Calculated properties

Crystal  Space group  Case  observed  Functional  Remark  Result
breithauptite (NiSb)  -  (11-20) slab, 7.8 Å film  -  CHGNet 0.3.0 (machine-learned potential)  -  surface energy per unit area 0.54 J/m^2
GeSe4Sn  P2/m  -  -  PBE+D3(BJ)  doubtful  average DOS within approximately ±0.2 eV of the Fermi level 0.136 states/eV per atom
(110)-oriented Heusler Ru2SnTi surface  -  4.4 Å film  -  GGA-PBEsol  -  workfunction 4.49 eV
Al3GaSb4  P-43m  -  -  PBE+D3  -  transverse sound velocity v_t of the polycrystalline aggregate 2.641 km/s; θ_D^el 281.7 K
(11-20)-oriented Hg2SeTe surface  R3m  9.1 Å film  -  GGA-PBE  -  calculated direct band gap 0.633 eV
HfS3SeZr  P3m1  neutral selenium self-interstitial, 24-atom cell  -  HSE  -  calculated widest gap in the density of states around E_F 1.183 eV; calculated energy of the lowest unoccupied state relative to the highest occupied state 1.183 eV
TlBiSeTe  R3m  (11-20) surface, 4.3 Å film  -  LDA  -  ionisation energy 4.95 eV
CCsNO  Pnma  -  -  MACE-MPA-0 (machine-learned potential)  -  V/N 25.2 Å3/atom
(100)-oriented GeO4Si surface  P2_1  13.0 Å film  -  GGA-PBE  -  electron affinity χ 5.15 eV
BiZn  Pbca  lead substitutional on bismuth, 6.25% Pb  -  LDA  doubtful  average DOS within approximately ±0.4 eV of the Fermi level 0.181 states/eV per atom
alpha-Hg2MoO4  C2/c  sheet, 1 layer  -  rev-vdW-DF2  -  electron affinity χ 4.97 eV
NaCrSe2  R-3m  -  ordered moment = 2.3 μB (for Cr, neutron diffraction)  HSEsol  -  maximum local spin moment 3.249 μ_B
(001)-oriented Al2CuMg surface  Cmcm  7.1 Å film  -  GGA-PBEsol  -  workfunction 4.04 eV
CdZnO2  P-4m2  neutral Cu interstitial, 32-atom cell, from the pure elements  -  GGA-PBE  -  E_form 1.56 eV
NbSe2  -  neutral Nb vacancy in a sheet, 36-atom cell  -  GGA-PBE  -  workfunction 5.54 eV
(100)-oriented ferroelectric orthorhombic O2Zr surface  -  5.3 Å film  O2Zr (monoclinic, P21/c): mean surface energy = 3.4 J/m² (surface enthalpy, anhydrous surface, averaged over facets, calorimetry on nanoparticles)  GGA-PBEsol  doubtful: it includes the strain energy of another functional's geometry  surface energy per unit area 1.27 J/m^2